Calculated properties

orthorhombic InGaAsSb (space group #25)
functional: DFT (PBEsol)
lattice parameter a: 4.287 Å
unit cell dimension b: 4.326 Å
unit-cell parameter c: 6.124 Å
density ρ: 5.574 g cm⁻³
mean nearest-neighbour (NN) spacing: 2.582 Å
min. Sb–1NN distance: 2.636 Å

ZrSeTe, 2D sheet
functional: r2SCAN meta-GGA
E_vac − E_VBM: 5.06 eV

Ge3SiO8 (space group C2), +2% biaxial strain in the (001) plane
functional: PET-MAD-S 1.6 (machine-learned potential)
strain energy: 1.769 meV atom⁻¹
mean in-plane stress σ∥ (positive = tensile): 0.968 GPa

trigonal YScGaN3 (space group #156)
functional: DFT (PBE)
effective mass of electrons: 0.36 m_e

cubic MnFePtAl (space group #216)
functional: DFT (PBEsol)
lowest optical phonon frequency at Γ (imaginary shown as negative): 188.9 cm^-1

orthorhombic ferric niobate (space group #65), collinear AFM, moments changing sign from one (110) plane to the next
functional: DFT (PBEsol)
density ρ: 5.370 g cm⁻³
mean nearest-neighbour (NN) spacing: 1.979 Å

monoclinic Cu2CdSnO4 (space group #12), +2% (001) biaxial strain, out-of-plane dimension fixed
functional: DFT (PBEsol)
mean nearest-neighbour (NN) spacing: 1.949 Å

orthorhombic Ni4Pd (space group #71)
functional: DFT (PBE)
V/N: 11.9 A^3/atom

trigonal ordered In0.5Al0.5N (space group #156), -2% equibiaxial strain in (11-20)
functional: DFT (PBEsol)
V/N: 12.6 A^3/atom

orthorhombic Ag3Cu3Sb2 (space group #25)
functional: DFT (PBE)
V/N: 18.2 A^3/atom

monoclinic ordered In0.5Ga1.5O3 (space group #8), +1.2% equibiaxial strain in (100)
functional: DFT (PBE)
lattice parameter a: 12.35 Å
unit cell dimension b: 3.202 Å
unit-cell parameter c: 6.221 Å
density ρ: 5.874 g cm⁻³
mean nearest-neighbour (NN) spacing: 1.935 Å
min. O–1NN distance: 1.864 Å

monoclinic HfTiNb2Si4 (space group #6)
functional: DFT-LDA
density of states N(E) averaged over approximately EF ± 0.2 eV: 0.500 states/eV per atom